Calculated properties

formula, case, theory, remark, ΔE_diss(0 K) [eV]
gas-phase homolysis Co(C3H5) → Co + C3H5• (allyl), -, PBE0-D3(BJ)//ωB97X-D3(BJ), not checked against measurements, 1.73
fragmentation of CdF into cadmium and fluorine atoms in the vapor phase, -, ωB97M-V//ωB97X-D3(BJ), not checked against measurements, 2.59
gas-phase dissociation Ru(EtCp)Et → RuEt + EtCp, -, r2SCAN-D4//ωB97X-D3(BJ), "not checked against measurements; a species has a lower, rearranged form", 4.11
reaction OsO2Cl(g) → OsO2(g) + Cl(g), -, r2SCAN-D4//ωB97X-D3(BJ), not checked against measurements, 4.24
reaction SbFCl(g) → SbF(g) + Cl(g), -, r2SCAN-D4//ωB97X-D3(BJ), not checked against measurements, 3.40
reaction FeOCl(g) → FeO(g) + Cl(g), -, B2GP-PLYP-D3(BJ)//ωB97X-D3(BJ), not checked against measurements; the double hybrid and the other functionals disagree; a ground state's spin is unsure, 4.65
gas-phase dissociation ZnEt → Zn + C2H5, -, ωB97M-V//ωB97X-D3(BJ), not checked against measurements, 0.41
the gas-phase dissociation SiN → Si + N, parent molecule: silicon mononitride, CCSD(T)//ωB97X-D3(BJ), not checked against measurements, 4.32
reaction CoCl(OH)(g) → Co(OH)(g) + Cl(g), -, r2SCAN-D4//ωB97X-D3(BJ), not checked against measurements, 4.54
reaction FeF2(CO)3(g) → FeF(CO)3(g) + F(g), -, r2SCAN-D4//ωB97X-D3(BJ), not checked against measurements; a ground state's spin is unsure, 3.29
the gas-phase dissociation MoEtCl → MoEt + Cl, -, r2SCAN-D4//ωB97X-D3(BJ), not checked against measurements, 4.40
the gas-phase dissociation Bi(OMe)2 → Bi(OMe) + OCH3, -, ωB97M-V//ωB97X-D3(BJ), not checked against measurements, 2.18
gas-phase dissociation Ir(MeCp)2 → Ir(MeCp) + MeCp, -, PBE0-D3(BJ)//ωB97X-D3(BJ), not checked against measurements, 4.60
the gas-phase dissociation BCl3(OMe2) → BCl2(OMe2) + Cl, -, PBE0-D3(BJ)//ωB97X-D3(BJ), not checked against measurements, 4.83
gas-phase dissociation BCl2(OPh) → BCl(OPh) + Cl, -, B2GP-PLYP-D3(BJ)//ωB97X-D3(BJ), not checked against measurements, 5.08
the gas-phase dissociation PCl2(OSiMe3) → PCl2 + OSiMe3, -, ωB97M-V//ωB97X-D3(BJ), not checked against measurements, 4.46
reaction NClBr(g) → NCl(g) + Br(g), -, CCSD(T)//ωB97X-D3(BJ), not checked against measurements, 1.40
gas-phase dissociation Hf(tBu)Cl3 → HfCl3 + tBu, -, B2GP-PLYP-D3(BJ)//ωB97X-D3(BJ), not checked against measurements, 3.07
gas-phase dissociation MoO2EtCl → MoO2Cl + C2H5, -, r2SCAN-D4//ωB97X-D3(BJ), not checked against measurements, 2.77
the gas-phase dissociation SnH3(NEt2) → SnH3 + NEt2, -, B2GP-PLYP-D3(BJ)//ωB97X-D3(BJ), not checked against measurements, 2.58
gas-phase dissociation InMe2(NiPr2) → InMe(NiPr2) + CH3, -, ωB97M-V//ωB97X-D3(BJ), not checked against measurements, 2.77
gas-phase dissociation SiMe2Cl2 → SiMeCl2 + CH3, -, r2SCAN-D4//ωB97X-D3(BJ), not checked against measurements, 3.65
the gas-phase dissociation SnCl2(py) → SnCl(py) + Cl, py: pyridine, ωB97M-V//ωB97X-D3(BJ), not checked against measurements, 4.13
the gas-phase dissociation Co(OH) → Co + OH, -, ωB97M-V//ωB97X-D3(BJ), not checked against measurements; spin-contaminated, 3.76